DFT results

[r2SCAN+rVV10] noncentrosymmetric orthorhombic Pca2₁ polymorph of HfO₂, (101)-oriented film, ε = -1% (biaxial), monodomain, x1 along the long cell axis, x3 along P referenced to fluorite (remark: not checked against measurements): elastic stiffness C44 = 103 GPa, elastic stiffness C55 = 105 GPa, elastic stiffness C66 = 150 GPa
[r2SCAN+rVV10] polar orthorhombic (Pca21) Hf0.5Zr0.5O2 with Y on 12.5% of the cation sites and compensating vacancies on 3.12% of the O sites, (111) film at -2% biaxial strain, one quasi-random Hf14Zr14Y4O62 cell, single domain, axis 1 the long one and 3 along the polarization as counted from fluorite (remark: not checked against measurements): elastic stiffness C44 = 77 GPa, elastic stiffness C55 = 74 GPa, elastic stiffness C66 = 103 GPa
[hybrid DFT (HSE06)] thulium-doped ZrO₂ in the polar Pca2_1 phase, Tm on 18.8% of cation sites with compensating V_O on 4.69% of O sites, no applied stress, random alloy modelled by one Zr₂₆Tm₆O₆₁ SQS, single-domain, axis convention: 1 the longest axis, 3 parallel to P on the fluorite-referenced branch (remark: not checked against measurements; the polar phase is strongly distorted): elastic stiffness C44 = 64 GPa, elastic stiffness C55 = 58 GPa, elastic stiffness C66 = 67 GPa
[DFT (LDA)] polar orthorhombic ZrO₂ (space group 29) with a cation-site Ce fraction of 12.5%, (001) film, -2% biaxial strain, Zr₂₈Ce₄O₆₄ SQS cell, single domain, axis 1 = long axis, axis 3 ∥ P (fluorite reference) (remark: not checked against measurements): elastic stiffness C44 = 81 GPa, elastic stiffness C55 = 87 GPa, elastic stiffness C66 = 128 GPa
[hybrid DFT (HSE06)] Hf₀.₅Zr₀.₅O₂ (polar orthorhombic, Pca2_1) co-doped with Y on 12.5% and Ge on 6.25% of cation sites, with charge-compensating vacancies on 3.12% of the O sublattice, no applied stress, random alloy modelled by one Hf₁₃Zr₁₃Y₄Ge₂O₆₂ SQS, single-domain, axis convention: 1 the longest axis, 3 parallel to P on the fluorite-referenced branch (remark: not checked against measurements): elastic stiffness C44 = 62 GPa, elastic stiffness C55 = 60 GPa, elastic stiffness C66 = 91 GPa
[DFT (PBEsol)] polar orthorhombic (Pca21) Hf0.5Zr0.5O2 with Al on 3.12% of the cation sites and Ta on 3.12% of the cation sites, stress-free, one quasi-random Hf15Zr15AlTaO64 cell, single domain, axis 1 the long one and 3 along the polarization as counted from fluorite (remark: not checked against measurements): elastic stiffness C44 = 83 GPa, elastic stiffness C55 = 83 GPa, elastic stiffness C66 = 121 GPa
[DFT (PBEsol)] polar orthorhombic (Pca21) Hf0.5Zr0.5O2 with Mn on 6.25% of the cation sites and compensating vacancies on 3.12% of the O sites, stress-free, one quasi-random Hf15Zr15Mn2O62 cell, single domain, axis 1 the long one and 3 along the polarization as counted from fluorite (remark: not checked against measurements): elastic stiffness C44 = 73 GPa, elastic stiffness C55 = 72 GPa, elastic stiffness C66 = 105 GPa
[r2SCAN+rVV10] Pca2_1 Hf₀.₅Zr₀.₅O₂:Si with 6.25% Si on the cation sublattice and 1.56% uncompensated O vacancies on the O sublattice, no applied stress, random alloy modelled by one Hf₁₅Zr₁₅Si₂O₆₃ SQS, single-domain, axis convention: 1 the longest axis, 3 parallel to P on the fluorite-referenced branch (remark: not checked against measurements): elastic stiffness C44 = 78 GPa, elastic stiffness C55 = 35 GPa, elastic stiffness C66 = 93 GPa
[r2SCAN+rVV10] noncentrosymmetric orthorhombic Pca2₁ polymorph of Hf₀.₅Zr₀.₅O₂, (101) film, -1% biaxial strain, Hf₁₆Zr₁₆O₆₄ SQS cell, single domain, axis 1 = long axis, axis 3 ∥ P (fluorite reference) (remark: not checked against measurements): elastic stiffness C44 = 97 GPa, elastic stiffness C55 = 101 GPa, elastic stiffness C66 = 142 GPa
[DFT (PBEsol)] scandium-doped ZrO₂ in the polar Pca2_1 phase, Sc on 6.25% of cation sites with compensating V_O on 1.56% of O sites, (001) film, -2% biaxial strain, Zr₃₀Sc₂O₆₃ SQS cell, single domain, axis 1 = long axis, axis 3 ∥ P (fluorite reference) (remark: not checked against measurements): elastic stiffness C44 = 77 GPa, elastic stiffness C55 = 87 GPa, elastic stiffness C66 = 125 GPa
[r2SCAN+rVV10] polar orthorhombic Hf₀.₅Zr₀.₅O₂ (space group 29) with a cation-site Ce fraction of 25%, no applied stress, random alloy modelled by one Hf₁₂Zr₁₂Ce₈O₆₄ SQS, single-domain, axis convention: 1 the longest axis, 3 parallel to P on the fluorite-referenced branch (remark: not checked against measurements): elastic stiffness C44 = 77 GPa, elastic stiffness C55 = 70 GPa, elastic stiffness C66 = 99 GPa
[r2SCAN+rVV10] Al-substituted polar orthorhombic HfO₂ with Al on 6.25% of cation sites, having compensating vacancies on 1.56% and uncompensated vacancies on 3.12% of its O sites, no applied stress, random alloy modelled by one Hf₃₀Al₂O₆₁ SQS, single-domain, axis convention: 1 the longest axis, 3 parallel to P on the fluorite-referenced branch (remark: not checked against measurements): elastic stiffness C44 = 85 GPa, elastic stiffness C55 = 79 GPa, elastic stiffness C66 = 117 GPa
[DFT (LDA)] yttrium-doped ZrO₂ in the polar Pca2_1 phase, Y on 6.25% of cation sites with compensating V_O on 1.56% of O sites, (111) film, +2% biaxial strain, Zr₃₀Y₂O₆₃ SQS cell, single domain, axis 1 = long axis, axis 3 ∥ P (fluorite reference) (remark: not checked against measurements): elastic stiffness C44 = 74 GPa, elastic stiffness C55 = 61 GPa, elastic stiffness C66 = 93 GPa
[DFT (PBEsol)] polar orthorhombic (Pca21) Hf0.5Zr0.5O2 with Ce on 12.5% of the cation sites, (111) film at +2% biaxial strain, one quasi-random Hf14Zr14Ce4O64 cell, single domain, axis 1 the long one and 3 along the polarization as counted from fluorite (remark: not checked against measurements): elastic stiffness C44 = 73 GPa, elastic stiffness C55 = 59 GPa, elastic stiffness C66 = 93 GPa
[r2SCAN+rVV10] gallium-doped Hf₀.₅Zr₀.₅O₂ in the polar Pca2_1 phase, Ga on 12.5% of cation sites with compensating V_O on 3.12% of O sites, (001) film, 0% biaxial strain, Hf₁₄Zr₁₄Ga₄O₆₂ SQS cell, single domain, axis 1 = long axis, axis 3 ∥ P (fluorite reference) (remark: not checked against measurements): elastic stiffness C44 = 73 GPa, elastic stiffness C55 = 58 GPa, elastic stiffness C66 = 84 GPa
[DFT (PBEsol)] polar o-HfO₂ co-doped on the cation sublattice with Ba (6.25%) and Mo (6.25%), no applied stress, random alloy modelled by one Hf₂₈Ba₂Mo₂O₆₄ SQS, single-domain, axis convention: 1 the longest axis, 3 parallel to P on the fluorite-referenced branch (remark: not checked against measurements): elastic stiffness C44 = 75 GPa, elastic stiffness C55 = 65 GPa, elastic stiffness C66 = 98 GPa
[DFT (LDA)] polar orthorhombic HfO₂ (space group 29) with a cation-site Ce fraction of 18.8%, no applied stress, random alloy modelled by one Hf₂₆Ce₆O₆₄ SQS, single-domain, axis convention: 1 the longest axis, 3 parallel to P on the fluorite-referenced branch (remark: not checked against measurements): elastic stiffness C44 = 85 GPa, elastic stiffness C55 = 81 GPa, elastic stiffness C66 = 115 GPa
[r2SCAN+rVV10] polar orthorhombic (Pca21) ZrO2 with Ti on 6.25% of the cation sites, (001) film at -3% biaxial strain, one quasi-random Zr30Ti2O64 cell, single domain, axis 1 the long one and 3 along the polarization as counted from fluorite (remark: not checked against measurements): elastic stiffness C44 = 91 GPa, elastic stiffness C55 = 105 GPa, elastic stiffness C66 = 154 GPa
[hybrid DFT (HSE06)] polar orthorhombic (Pca21) HfO2 with La on 3.12% of the cation sites and Ta on 3.12% of the cation sites, stress-free, one quasi-random Hf30LaTaO64 cell, single domain, axis 1 the long one and 3 along the polarization as counted from fluorite (remark: not checked against measurements): elastic stiffness C44 = 97 GPa, elastic stiffness C55 = 86 GPa, elastic stiffness C66 = 130 GPa
[r2SCAN+rVV10] polar orthorhombic (Pca21) ZrO2 with Ca on 3.12% of the cation sites and compensating vacancies on 1.56% of the O sites, (111) film at -3% biaxial strain, one quasi-random Zr31CaO63 cell, single domain, axis 1 the long one and 3 along the polarization as counted from fluorite (remark: not checked against measurements): elastic stiffness C44 = 85 GPa, elastic stiffness C55 = 86 GPa, elastic stiffness C66 = 119 GPa
[DFT (LDA)] polar orthorhombic Hf₀.₅Zr₀.₅O₂ (space group 29) with a cation-site Ti fraction of 12.5%, (001) film, 0% biaxial strain, Hf₁₄Zr₁₄Ti₄O₆₄ SQS cell, single domain, axis 1 = long axis, axis 3 ∥ P (fluorite reference) (remark: not checked against measurements): elastic stiffness C44 = 86 GPa, elastic stiffness C55 = 89 GPa, elastic stiffness C66 = 132 GPa
[hybrid DFT (HSE06)] Pca2_1 Hf₀.₅Zr₀.₅O₂:Sn with 6.25% Sn on the cation sublattice and 1.56% uncompensated O vacancies on the O sublattice, no applied stress, random alloy modelled by one Hf₁₅Zr₁₅Sn₂O₆₃ SQS, single-domain, axis convention: 1 the longest axis, 3 parallel to P on the fluorite-referenced branch (remark: not checked against measurements): elastic stiffness C44 = 87 GPa, elastic stiffness C55 = 74 GPa, elastic stiffness C66 = 114 GPa
[r2SCAN+rVV10] polar orthorhombic (Pca21) ZrO2 with Lu on 6.25% of the cation sites and compensating vacancies on 1.56% of the O sites, (001) film at +2% biaxial strain, one quasi-random Zr30Lu2O63 cell, single domain, axis 1 the long one and 3 along the polarization as counted from fluorite (remark: not checked against measurements): elastic stiffness C44 = 77 GPa, elastic stiffness C55 = 62 GPa, elastic stiffness C66 = 92 GPa
[hybrid DFT (HSE06)] W-substituted orthorhombic Pca2_1 HfO₂ (W on 6.25% of cation sites) compensated by vacancies on 3.12% of cation sites, no applied stress, random alloy modelled by one Hf₂₉W₂O₆₄ SQS, single-domain, axis convention: 1 the longest axis, 3 parallel to P on the fluorite-referenced branch (remark: not checked against measurements): elastic stiffness C44 = 80 GPa, elastic stiffness C55 = 74 GPa, elastic stiffness C66 = 117 GPa